anion-site Se-doped P21/c monoclinic ZrO$_2$ at 1.56% of anion sites, fully relaxed Zr$_{32}$O$_{63}$Se supercell | r²SCAN+rVV10 (remark: not checked against measurements) | E − E_Pca2_1 -41.7 meV per formula unit
tetragonal (P42/nmc) ZrO2 with Sc on 12.5% of the cation sites and Mo on 6.25% of the cation sites, stress-free, one quasi-random Zr26Sc4Mo2O64 cell | PBEsol (remark: the same calculation in r2SCAN+rVV10 missed its lab check) | E − E_Pca2_1 -4.3 meV per formula unit
antipolar orthorhombic (Pbca) Hf0.5Zr0.5O2 with Se on 3.12% of the anion sites, fully relaxed Hf$_{16}$Zr$_{16}$O$_{62}$Se$_2$ supercell, one special quasi-random structure | r²SCAN+rVV10 (remark: not checked against measurements) | E − E_Pca2_1 -19.1 meV per formula unit
tetragonal (P42/nmc) ZrO2 with Sr on 3.12% of the cation sites and W on 3.12% of the cation sites, stress-free, one quasi-random Zr30SrWO64 cell | r²SCAN+rVV10 (remark: this method missed its lab check) | E − E_Pca2_1 8.3 meV per formula unit
antipolar Pbca phase of ZrO$_2$ with Ba and W substituted on 3.12% and 3.12% of the cation sites, respectively, fully relaxed Zr$_{30}$BaWO$_{64}$ supercell, one special quasi-random structure | HSE06 on r²SCAN+rVV10 geometries (remark: not checked against measurements) | E − E_Pca2_1 -8.2 meV per formula unit
antipolar orthorhombic (Pbca) Hf0.5Zr0.5O2 with La on 6.25% of the cation sites and H on 3.12% of the anion sites, stress-free, one quasi-random Hf15Zr15La2O62H2 cell | PBEsol (remark: not checked against measurements) | E − E_Pca2_1 -7.2 meV per formula unit
antipolar orthorhombic (Pbca) HfO2 with Si on 6.25% of the cation sites and Sn on 6.25% of the cation sites, stress-free, one quasi-random Hf28Si2Sn2O64 cell | LDA (remark: not checked against measurements; the polar phase is strongly distorted) | E − E_Pca2_1 10.4 meV per formula unit
dual cation-doped m-ZrO$_2$ (P21/c) with Y on 3.12% and Gd on 3.12% of cation sites and charge-compensating vacancies on 1.56% of O sites, fully relaxed Zr$_{30}$YGdO$_{63}$ supercell, one special quasi-random structure | r²SCAN+rVV10 (remark: not checked against measurements) | E − E_Pca2_1 -22.4 meV per formula unit
antipolar orthorhombic (Pbca) HfO$_2$ with Sr on 3.12% of cation sites, compensating vacancies on 1.56% and uncompensated vacancies on 3.12% of O sites, fully relaxed Hf$_{31}$SrO$_{61}$ supercell, one special quasi-random structure | HSE06 on r²SCAN+rVV10 geometries (remark: not checked against measurements) | E − E_Pca2_1 -11.9 meV per formula unit
Ca-doped tetragonal (P42/nmc) Hf$_{0.25}$Zr$_{0.75}$O$_2$ with Ca on 3.12% of cation sites and compensating vacancies on 1.56% of O sites, fully relaxed Zr$_{24}$Hf$_7$CaO$_{63}$ supercell, one special quasi-random structure | r²SCAN (remark: the same calculation in r2SCAN+rVV10 missed its lab check) | E − E_Pca2_1 28.4 meV per formula unit
calcium and tantalum co-doped ZrO$_2$, monoclinic P21/c polymorph, 6.25% and 12.5% of cation sites respectively, fully relaxed Zr$_{26}$Ta$_4$Ca$_2$O$_{64}$ supercell, one special quasi-random structure | HSE06 on r²SCAN+rVV10 geometries (remark: not checked against measurements) | E − E_Pca2_1 -71.9 meV per formula unit
Ga/V co-doped orthorhombic Pbcn HfO$_2$ with 9.38% Ga and 9.38% V on the cation sites, fully relaxed Hf$_{26}$Ga$_3$V$_3$O$_{64}$ supercell, one special quasi-random structure | r²SCAN (remark: not checked against measurements) | E − E_Pca2_1 -27.0 meV per formula unit
antipolar orthorhombic (Pbca) Hf0.25Zr0.75O2 with Ga on 12.5% of the cation sites and compensating vacancies on 3.12% of the O sites, stress-free, one quasi-random Zr21Hf7Ga4O62 cell | r²SCAN (remark: not checked against measurements; the polar phase is strongly distorted) | E − E_Pca2_1 26.2 meV per formula unit
dual cation-doped m-HfO$_2$ (P21/c) with La on 3.12% and Y on 3.12% of cation sites and charge-compensating vacancies on 1.56% of O sites, fully relaxed Hf$_{30}$LaYO$_{63}$ supercell, one special quasi-random structure | LDA (remark: not checked against measurements) | E − E_Pca2_1 -28.6 meV per formula unit
tetragonal P42/nmc HfO$_2$ with La and V substituting 6.25% and 6.25% of the cations, respectively, fully relaxed Hf$_{28}$La$_2$V$_2$O$_{64}$ supercell, one special quasi-random structure | PBEsol (remark: the same calculation in r2SCAN+rVV10 missed its lab check; the tetragonal cell is distorted, and is tetragonal only on average) | E − E_Pca2_1 -17.8 meV per formula unit
Tm-doped monoclinic ZrO$_2$ (P21/c) with Tm on 12.5% of cation sites and charge-compensating vacancies on 3.12% of O sites, fully relaxed Zr$_{28}$Tm$_4$O$_{62}$ supercell, one special quasi-random structure | r²SCAN+rVV10 (remark: not checked against measurements) | E − E_Pca2_1 -15.3 meV per formula unit
monoclinic (P21/c) HfO2 with Cr on 12.5% of the cation sites and compensating vacancies on 3.12% of the O sites, stress-free, one quasi-random Hf28Cr4O62 cell | r²SCAN+rVV10 (remark: not checked against measurements) | E − E_Pca2_1 -49.8 meV per formula unit
antipolar Pbca phase of HfO$_2$ with Ca and Nb substituted on 3.12% and 6.25% of the cation sites, respectively, fully relaxed Hf$_{29}$Nb$_2$CaO$_{64}$ supercell, one special quasi-random structure | r²SCAN+rVV10 (remark: not checked against measurements) | E − E_Pca2_1 -19.7 meV per formula unit
Sr/Ta co-doped orthorhombic Pbcn Hf$_{0.5}$Zr$_{0.5}$O$_2$ with 3.12% Sr and 6.25% Ta on the cation sites, fully relaxed Zr$_{15}$Hf$_{14}$Ta$_2$SrO$_{64}$ supercell, one special quasi-random structure | HSE06 on r²SCAN+rVV10 geometries (remark: not checked against measurements) | E − E_Pca2_1 16.1 meV per formula unit
Ge-doped orthorhombic Pbcn Hf$_{0.75}$Zr$_{0.25}$O$_2$ with 6.25% of cation sites doped, fully relaxed Hf$_{23}$Zr$_7$Ge$_2$O$_{64}$ supercell, one special quasi-random structure | PBEsol (remark: not checked against measurements) | E − E_Pca2_1 36.5 meV per formula unit
antipolar Pbca phase of ZrO$_2$ with Y and V substituted on 6.25% and 6.25% of the cation sites, respectively, fully relaxed Zr$_{28}$Y$_2$V$_2$O$_{64}$ supercell, one special quasi-random structure | r²SCAN+rVV10 (remark: not checked against measurements) | E − E_Pca2_1 6.5 meV per formula unit
tetragonal (P42/nmc) HfO2 with Ba on 3.12% of the cation sites and Nb on 6.25% of the cation sites, stress-free, one quasi-random Hf29Nb2BaO64 cell | HSE06 on r²SCAN+rVV10 geometries (remark: the same calculation in r2SCAN+rVV10 missed its lab check; the tetragonal cell is distorted, and is tetragonal only on average) | E − E_Pca2_1 36.2 meV per formula unit
Pr-doped antipolar orthorhombic Pbca HfO$_2$ with 6.25% Pr on the cation sites and 1.56% charge-compensating O vacancies on the O sites, fully relaxed Hf$_{30}$Pr$_2$O$_{63}$ supercell, one special quasi-random structure | r²SCAN (remark: not checked against measurements) | E − E_Pca2_1 -9.9 meV per formula unit
Ho-doped antipolar orthorhombic Pbca ZrO$_2$ with 12.5% Ho on the cation sites and 3.12% charge-compensating O vacancies on the O sites, fully relaxed Zr$_{28}$Ho$_4$O$_{62}$ supercell, one special quasi-random structure | r²SCAN (remark: not checked against measurements; a more distorted form of the stress-free polar phase is lower) | E − E_Pca2_1 -14.8 meV per formula unit